First-principles data

We ran PET-MAD-S 1.6 (machine-learned potential) on a zirconium-on-titanium substitution in TiNb5 in C2/m (1 of 4 replaced) and found that its substitutional energy is 0.23 eV. We ran r2SCAN on YRhPt in Imma and found that its unit cell dimension a is 5.341 Å, its unit-cell edge length b is 5.360 Å and its c is 7.581 Å. We ran r2SCAN on Pd2Au5Ag2 in C2/m and found that its V/N is 16.9 Å^3/atom. We ran r2SCAN+rVV10 on Mo2Sn2Se7S in Pm and found that its computed E_g is 0.00 eV. When the ZrSnTe4(110) surface in Imma (11.2-Å-thick slab) is calculated with r2SCAN, the mean nearest-neighbour (NN) spacing is 2.818 Å, the extent of the slab's atomic coordinates along the surface normal is 9.785 Å and the minimum nearest-neighbour distance is 2.744 Å. When Te substituting for Se in K2AgVSe4 in Fddd (1 in 16) is calculated with r2SCAN, the computed widest gap in the density of states around E_F is 1.190 eV and the computed HOMO-LUMO gap is 1.190 eV. When the hcp Er(0001) surface (8.6-Å-thick slab) is calculated with r2SCAN (remark: doubtful), the specific surface energy is 0.51 J/m^2. We ran r2SCAN on a neutral vacant indium site in Cr6InSi in Pm-3 (pure-element reservoirs, 32-atom supercell) and found that its formation enthalpy is 2.14 eV. We ran HSE06 on a chromium-on-cadmium substitution in stannite-type Cu2CdSiTe4 (1 of 4 replaced) and found that its substitutional energy is 0.56 eV. We ran PBEsol on a zinc-on-silver substitution in Mg2La3Ag in P4/mmm (1 of 4 replaced) and found that its density of states within about 0.4 eV of the Fermi energy is 1.039 states/eV per atom. When the (100) surface of BaZn2Si2 in I4/mmm (8.9 Å film) is calculated with r2SCAN+SOC, the specific surface energy is 0.84 J/m^2. We ran MACE-MPA-0 (machine-learned potential) on the NaN3(10-10) surface in R-3m (10.5-Å-thick slab) and found that its specific surface energy is 0.46 J/m^2. We ran PBEsol on Se substituting for S (next to 2 Ag and 2 As) in Ag2AsS3 in Cm (1 in 15) and found that its substitutional energy is 0.07 eV. We ran rMS-RPBEl on a neutral In vacancy (next to 3 As and 1 Sb) in In2Al5As4Sb3 in Cm (42-atom cell) and found that its computed HOMO-LUMO gap is 0.000 eV. We ran r2SCAN on the Ca2AuGa(110) surface in Fm-3m (5.1-Å-thick slab) and found that its E_vac − E_F is 3.07 eV. When a neutral vacant oxygen site (next to 1 Te) in SrTeO4 in C2/c (calculated in a cell of 24 atoms) is calculated with PBEsol (remark: doubtful: two programs disagree under PBEsol), the computed widest gap in the density of states around E_F is 2.105 eV. When a neutral vacant indium site in HfAuIn in I4/mmm (calculated in a cell of 30 atoms) is calculated with r2SCAN, the avg. 1NN radial relaxation around the defect (+ outward, − inward) is -0.105 Å and the largest atomic shift in the host crystal is 0.522 Å. When Zr2RuZn3 in R-3m is calculated with PBEsol, the density of states within about 0.4 eV of the Fermi energy is 0.870 states/eV per atom. When a 2D slab of TaMo2S6 in Cm (2-layer slab) is calculated with r2SCAN+D3(BJ), the density of states within about 0.2 eV of the Fermi energy is 0.287 states/eV per atom. When In3Se in R-3m is calculated with r2SCAN, the V/N is 26.8 Å^3/atom. We ran CAM-B3LYP on a neutral vacant lead site in BaPbCl4 in P4/mmm (calculated in a cell of 24 atoms) (remark: doubtful: the moment doesn't fit the electron count, so bands are partly filled on this k-mesh) and found that its computed widest gap in the density of states around E_F is 4.609 eV, its computed HOMO-LUMO gap is 0.000 eV, its total magnetization of the cell is 1.749 Bohr magnetons and its largest local magnetic moment (spin contribution) is 0.169 Bohr magnetons. We ran PBEsol on the YbPtGe(010) surface in Pnma (4.4-Å-thick slab) and found that its E_vac − E_F is 3.57 eV. We ran r2SCAN+D3(BJ) on a phosphorus-on-sulfur substitution (site 2 of 2) in In7GaSe6S2 in Pm (1 of 4 replaced) and found that its substitutional energy is 2.15 eV. We ran PBEsol on Au3InSbBi in P21/m and found that its V/N is 22.3 Å^3/atom. We ran HSE06 on a neutral vacant antimony site in LaPtSb in P63mc (calculated in a cell of 24 atoms) and found that its density of states within about 0.4 eV of the Fermi energy is 0.209 states/eV per atom. When a neutral tantalum antisite on the vanadium site in V2TaNbO8 in Immm (calculated in a cell of 36 atoms) is calculated with r2SCAN+D3(BJ), the density of states within about 0.4 eV of the Fermi energy is 0.264 states/eV per atom, the spin polarization near the Fermi level is 81.50 %, the total magnetization of the cell is 11.98 Bohr magnetons and the largest local magnetic moment (spin contribution) is 1.815 Bohr magnetons. When Co2Al in Cmmm is calculated with MEAM (force field) (remark: doubtful: it relaxed to a cell whose proportions differ from the given one's by over 8%; without LO-TO splitting), the highest optical phonon frequency at Γ is 390 cm⁻¹. When a lead-on-germanium substitution in MnCoGe in P63/mmc (1 of 12 replaced) is calculated with rVV10, the density of states within about 0.4 eV of the Fermi energy is 0.817 states/eV per atom, the spin polarization near the Fermi level is -12.77 %, the total magnetization of the cell is 33.81 Bohr magnetons and the largest local magnetic moment (spin contribution) is 2.478 Bohr magnetons. When the ZrFe4Si2(001) surface in P42/mnm (7.3-Å-thick slab) is calculated with PBEsol, the net spin moment is 0.85 Bohr magnetons per atom. When a neutral vacant gold site (site 2 of 4) in PdAu7Ag4 in P-1 (calculated in a cell of 24 atoms) is calculated with SOGGA, the density of states within about 0.4 eV of the Fermi energy is 0.303 states/eV per atom. We ran PBE0 on a neutral O vacancy (site 2 of 14) in α-Y2Si2O7 in P-1 (44-atom cell) and found that its computed widest gap in the density of states around E_F is 4.792 eV and its computed HOMO-LUMO gap is 4.792 eV. We ran HSE06 on a gallium-on-germanium substitution in Ni5GeSi in P4/mmm (1 of 4 replaced) and found that its substitutional energy is 0.02 eV.